| Formula | Space group | Functional | Result |
|---|---|---|---|
| CuGaF$_5$ | Immm | DFT (r2SCAN) | minimum copper–fluorine bond distance d$_{min}$ 1.83 Å; minimum gallium–fluorine bond distance d$_{min}$ 1.85 Å |
| In$_3$SnS$_6$ | P2$_1$/m | r2SCAN+rVV10 | E$_f$ -0.62 eV atom⁻¹ |
| BaLaMn$_2$O$_5$ | P4/mmm | hybrid DFT (HSE06) | size of the largest magnetic moment inside any manganese atomic sphere 3.69 μB |
| Ta9O21(PO4) | I-4 | DFT (r2SCAN) | E$_f$ -3.04 eV atom⁻¹ |
| Ca$_2$CoAl$_4$Ge$_2$ | I4/mmm | DFT (r2SCAN) | electron occupation of the 3d subshell per cobalt atom 8.2; E$_F$-referenced center of mass of the occupied Co 3d partial DOS -1.61 eV; electron occupation of the 3p subshell per aluminum atom 2.1; E$_F$-referenced center of mass of the occupied Al 3p partial DOS -3.83 eV; electron occupation of the 4s subshell per germanium atom 1.5; E$_F$-referenced center of mass of the occupied Ge 4s partial DOS -8.36 eV |
| La4YN5 | I4 | r2SCAN shifted to the HSE06 gap | static refractive index n(0) 2.87; clamped-ion dielectric permittivity ε(∞) 8.23; refractive index at 589 nm 3.24; Δn (long-wavelength limit) 0.285; optical birefringence at 589 nm 0.275; lowest photon energy with direct absorption coefficient α$_{dir}$ ≥ 1 μm⁻¹ 1.03 eV |
| EuOsSi | P4/nmm | DFT (r2SCAN) | calculated E$_g$ 0.00 eV |
| Ti$_6$GaN | R$\bar{3}$ | DFT (r2SCAN) | ⟨V$_{Bader}$⟩(Ti) 14.4 Å³; ⟨V$_{Bader}$⟩(Ga) 23.1 Å³; ⟨V$_{Bader}$⟩(N) 11.8 Å³ |
| SrPdF$_5$ | C2/c | DFT (r2SCAN) | effective electron mass in the b direction 1.6 m0; electron effective mass at 2° from the normal to the bc plane 6.7 m0; electron effective mass at 2° from the c axis 12 m0 |
| MnFeB | P$\bar{1}$ | DFT (r2SCAN) | mean Bader effective charge Q$_B$ of Mn 0.52 e; mean Bader effective charge Q$_B$ of Fe 0.27 e; mean Bader effective charge Q$_B$ of B -0.79 e |
| LaRh$_2$Zn$_2$B | P4/mmm | DFT (r2SCAN) | electron occupation of the 5d subshell per lanthanum atom 2.4; E$_F$-referenced center of mass of the occupied La 5d partial DOS -2.53 eV; electron occupation of the 4f subshell per lanthanum atom 0.2; E$_F$-referenced center of mass of the occupied La 4f partial DOS -1.83 eV; electron occupation of the 4d subshell per rhodium atom 8.4; E$_F$-referenced center of mass of the occupied Rh 4d partial DOS -3.12 eV |
| HgInSBr | P3m1 | r2SCAN+rVV10 | calculated smallest direct gap 1.48 eV; calculated electronic band gap E$_g$ with SOC included 1.46 eV |
| Fr$_2$K$_4$Zn$_2$O$_5$ | C2/m | DFT (r2SCAN) | minimum zinc–oxygen bond distance d$_{min}$ 1.87 Å; minimum potassium–oxygen bond distance d$_{min}$ 2.62 Å; minimum francium–oxygen bond distance d$_{min}$ 3.09 Å |
| NiIr$_3$B$_3$ | R$\bar{3}$ | DFT (r2SCAN) | elastic shear modulus 76.8 GPa; Young's modulus E 210 GPa; negative ratio of transverse to axial strain 0.36; volumetric mass density 14.5 g cm⁻³; bulk modulus 255 GPa; elastic anisotropy (universal index) 1.3 |
| C$_{25}$H$_{28}$O$_4$ | P1 | r2SCAN+rVV10 | bulk/shear modulus ratio 2.63; longitudinal wave velocity 3.86 km/s; sound velocity v$_T$ (shear mode) 1.94 km/s; Debye velocity 2.17 km/s; Θ$_D$ 318 K; minimum lattice contribution to the thermal conductivity 1.0 W/(m·K) |
| NpBr$_2$F | R3m | r2SCAN+rVV10 | DOS effective mass m$_d$* of the conduction band 27 m0; effective DOS N$_c$ (T = 300 K) 3.6e+21 cm^-3; energy of the next same-spin conduction band above the lowest conduction band 0.03 eV; absolute energy difference between the majority- and minority-spin conduction band edges 0.74 eV; hole effective mass 26 m0; density of states effective mass of holes 10 m0 |